Task: estimate the PBE result for the La2CoNi (11-20) surface (space group R3m) (film thickness 6.0 Å) (remark: doubtful: the cell's symmetry or starting geometry may have kept it from a lower structure).
Answer: density of states within about 0.2 eV of the Fermi energy 1.091 states/eV per atom

Task: estimate the PW91 result for the hexagonal close-packed Pb (0001) surface (film thickness 17.5 Å).
Answer: density of states within about 0.2 eV of the Fermi energy 0.516 states/eV per atom

Task: estimate the r2SCAN result for the LaNiSnH2 (11-20) surface (space group P63/mmc) (film thickness 8.9 Å).
Answer: density of states within about 0.2 eV of the Fermi energy 0.458 states/eV per atom

Task: estimate the r2SCAN result for the hexagonal close-packed Y (11-20) surface (film thickness 5.4 Å).
Answer: density of states within about 0.2 eV of the Fermi energy 1.905 states/eV per atom

Task: estimate the PBEsol result for PtNiGeSi (space group Pmc21).
Answer: density of states within about 0.2 eV of the Fermi energy 0.279 states/eV per atom

Task: estimate the PBEsol result for the RuPdZnPb (110) surface (space group P4mm) (film thickness 4.6 Å) (remark: doubtful).
Answer: density of states within about 0.2 eV of the Fermi energy 0.465 states/eV per atom

Q: What does PBE give for the (111) surface of Ni (space group Fm-3m) (16.2 Å film)?
A: The density of states within about 0.2 eV of the Fermi energy is 1.770 states/eV per atom, the spin polarization near the Fermi level is -80.60 % and the largest on-site spin moment is 0.677 μB.

Task: estimate the PBEsol result for L12 MnNi3.
Answer: density of states within about 0.2 eV of the Fermi energy 1.086 states/eV per atom, spin polarization near the Fermi level 4.91 % and largest on-site spin moment 3.084 μB
As measured, it has an ordered moment of 3.2 μB (for Mn, ordered alloy).

Q: What does LDA give for the (110) surface of Ag (space group Fm-3m) (8.5 Å film) (remark: doubtful)?
A: The density of states within about 0.2 eV of the Fermi energy is 0.322 states/eV per atom.

Task: estimate the PBE result for the Ni3Zn2Ga (110) surface (space group P4/mmm) (film thickness 7.9 Å) (remark: doubtful).
Answer: density of states within about 0.2 eV of the Fermi energy 0.637 states/eV per atom

Task: estimate the PBE result for the Nb2MoCN2 (11-20) surface (space group P-6m2) (film thickness 5.9 Å).
Answer: density of states within about 0.2 eV of the Fermi energy 0.653 states/eV per atom

Task: estimate the WC result for a nanosheet of alpha-TiCl3 (1 layer thick).
Answer: density of states within about 0.2 eV of the Fermi energy 0.678 states/eV per atom, spin polarization near the Fermi level 99.95 % and largest on-site spin moment 0.800 μB

Q: What does rev-vdW-DF2 give for the TaNiSi2 (100) surface (space group Pmn21) (film thickness 6.1 Å)?
A: The density of states within about 0.2 eV of the Fermi energy is 0.573 states/eV per atom.

Task: estimate the PBEsol result for ZrTaC2 (space group R-3m).
Answer: density of states within about 0.2 eV of the Fermi energy 0.286 states/eV per atom and ⟨v_F⟩ 7.217 10⁵ m/s

Q: What does LDA give for the SrAg2AlSb (100) surface (space group I4mm) (film thickness 4.4 Å) (remark: doubtful)?
A: The density of states within about 0.2 eV of the Fermi energy is 0.347 states/eV per atom.

Task: estimate the revPBE result for the (001) surface of In (space group Im-3m) (9.5 Å film).
Answer: density of states within about 0.2 eV of the Fermi energy 0.452 states/eV per atom

Q: What does PBEsol give for the face-centered cubic Au (111) surface (film thickness 21.2 Å)?
A: The density of states within about 0.2 eV of the Fermi energy is 0.299 states/eV per atom.

Task: estimate the LDA result for Mn2ZnS3 (space group Immm) (remark: not the ground state).
Answer: density of states within about 0.2 eV of the Fermi energy 0.514 states/eV per atom, spin polarization near the Fermi level -13.12 % and largest on-site spin moment 4.300 μB

Task: estimate the PBEsol result for the orthorhombic PtSi (100) surface (space group Pnma) (film thickness 5.6 Å).
Answer: density of states within about 0.2 eV of the Fermi energy 0.553 states/eV per atom

Q: What does vdW-DF give for the (010) surface of TiMoCu2 (space group Pmn21) (9.6 Å film)?
A: The density of states within about 0.2 eV of the Fermi energy is 0.911 states/eV per atom.

Task: estimate the LDA result for the YGaPb (10-10) surface (space group P-62m) (film thickness 19.9 Å).
Answer: density of states within about 0.2 eV of the Fermi energy 0.585 states/eV per atom

Task: estimate the BLYP result for a (010) film of TaMo (about 14 Å thick ({110} on the underlying cubic axes)).
Answer: density of states within about 0.2 eV of the Fermi energy 0.767 states/eV per atom

Q: What does r2SCAN give for the Si2C (001) surface (space group Fd-3m) (film thickness 10.1 Å)?
A: The density of states within about 0.2 eV of the Fermi energy is 0.234 states/eV per atom.

Q: What does PBEsol give for Cu3Sn (space group P63/mmc)?
A: The density of states within about 0.2 eV of the Fermi energy is 0.259 states/eV per atom.